Simulation summary

Ruddlesden-Popper K3Zn2F7, (101) surface plane, a half layer of K termination above F, K and F | r2SCAN meta-GGA | outward displacement of the outermost K atoms relative to the slab centre -0.16 Å
2H-MoS2, molybdenum-site vacancy (V_Mo), in the growth that favours it most | r²SCAN+rVV10 with HSE06 band edges (remark: The perfect crystal gains by a distortion that a defect or a carrier set off in another calculation, so it is probably unstable at 0 K, and these numbers are for the undistorted form) | formation energy E_f of the defect with charge +2 for a Fermi level at the top of the valence band 5.03 eV | formation energy E_f of the defect with charge +1 for a Fermi level at the top of the valence band 4.87 eV | formation energy E_f of the defect with charge 0 for a Fermi level at the top of the valence band 4.61 eV | formation energy E_f of the defect with charge -2 for a Fermi level at the top of the valence band 5.67 eV | formation energy E_f of the defect with charge -3 for a Fermi level at the top of the valence band 7.10 eV | formation energy E_f of the defect with charge -4 for a Fermi level at the top of the valence band 8.91 eV
YScO3 [Pnma], (001) surface, ending in 2 O over O, from the bulk band edges | r2SCAN meta-GGA | electron affinity χ 1.04 eV
Sc6Ni5 [#71], (001) surface plane, Sc2Ni termination above Sc2Ni and Ni | r2SCAN meta-GGA | WF 3.34 eV
La3AgSnS7 [#173], (11-20) surface plane, La termination above S, from the bulk band edges | HSE06 hybrid DFT | electron affinity χ 1.89 eV
BiIn2Se4 [P4/nnc], Br on Se's site, in the growth that favours it most | r²SCAN+rVV10 with HSE06 band edges (remark: further charges may be stable) | formation energy (EF = Eg/2) 0.55 eV
HfS2 [#166], phosphorus incorporated on the sulfur sublattice (P_S) | HSE06 hybrid DFT | charge-state transition level (0/-) referenced to the VBM 0.68 eV | charge-state transition level (0/-) under the CBM 1.10 eV
kagome Fe3Sn2, As in dilute solid solution | r2SCAN meta-GGA (remark: it replaces Sn; with a chemical potential of 0.0 eV for the replaced atom) | dissolution energy from the elemental solute -0.40 eV
D03 Fe3Co, (110) surface plane, Fe3Co termination above Fe3Co | r2SCAN meta-GGA | WF 4.88 eV
delafossite YCuO2 [R-3m], (01-12) surface, ending in O over YCu | r2SCAN meta-GGA | outward displacement of the outermost O atoms relative to the slab centre -0.14 Å
K2Ge(IO3)6 [#148], oxygen-site vacancy (V_O), site 18f at 0.06 0.54 0.12, in equilibrium with the phases into which the crystal would decompose | r²SCAN with HSE06 band edges (remark: further charges may be stable) | formation energy E_f of the defect with charge +2 for a Fermi level at the top of the valence band -2.17 eV | formation energy E_f of the defect with charge +1 for a Fermi level at the top of the valence band -0.28 eV | formation energy E_f of the defect with charge 0 for a Fermi level at the top of the valence band 1.33 eV
Ir3Si5 [#14], (010) surface plane, Si termination above a half layer of Ir2Si2 and 2 Ir | r2SCAN meta-GGA | tensile surface stress τ averaged over in-plane directions -1.1 N/m
fluorite-type SrF2, F Frenkel defect | r2SCAN meta-GGA | formation energy for well-separated, fully charged defects 2.26 eV
antifluorite K2Te, potassium-site vacancy (V_K) | r²SCAN+rVV10 with HSE06 band edges (remark: further charges may be stable) | emission linewidth at 300 K for electron capture by the 0 charge state 0.36 eV
MgMnGa4Se8 [#81], (100) surface plane, Se termination above a half layer of Se and MgGa2, from the bulk band edges | r²SCAN+rVV10 | electron affinity χ 4.50 eV
vacancy-ordered double perovskite Rb2ZrCl6 [#225], (111) surface plane, RbCl3 termination above Zr | r²SCAN+rVV10 | E_surf 0.15 J m-2
Au2SnF8 [#2], (1-11) surface plane, F termination above F and AuF, from the bulk band edges | r²SCAN+rVV10 | IP 9.04 eV
Ca2Ta2O7 [C2/m], interstitial O | r²SCAN with HSE06 band edges | unpaired electron number in the q = +2 state 0.00 | unpaired electron number in the q = +1 state 1 | unpaired electron number in the q = 0 state 0.00 | unpaired electron number in the q = -1 state 1 | unpaired electron number in the q = -2 state 0.00
C10H14CdN4O4 [#2], (021) surface plane, N termination above H | r²SCAN+rVV10 | outward displacement of the outermost N atoms relative to the slab centre -0.18 Å
YAlO3 [Pnma], neutral O vacancy, site 4c at 0.48 0.25 0.58, O-rich | r2SCAN meta-GGA | unrelaxed E_form 7.10 eV | total magnetic moment change ΔM 0.0 μB
MnTa4S8 [#194], (0001) surface plane, 4 S termination above 4 Ta | r2SCAN meta-GGA | WF 5.97 eV
RuPSe [#14], (001) surface plane, P termination above Se | r2SCAN meta-GGA | WF 4.96 eV
BaSiN2 [#64], nitrogen-site vacancy (V_N), site 8f at 0 0.1 0.42 | r²SCAN with HSE06 band edges | zero-phonon line energy E_ZPL for capture of a hole by the defect with charge 0 2.99 eV | Franck-Condon shift dFC for capture of a hole by a center of charge 0 0.89 eV | avg. phonon energy (h⁺ capture at q = 0) 58 meV | Huang–Rhys factor (lower bound) for hole capture in the 0 charge state 15.4 | classical barrier for nonradiative hole capture in charge state 0 1.24 eV | Eem (radiative h⁺ capture, initial charge 0) 2.10 eV
Y3BiO7 [#2], zirconium incorporated on the yttrium sublattice (Zr_Y), site 2i at 0.46 0.99 0.25, in equilibrium with the phases into which the crystal would decompose | r²SCAN with HSE06 band edges | formation energy E_f of the defect with charge +1 for a Fermi level at the top of the valence band -1.56 eV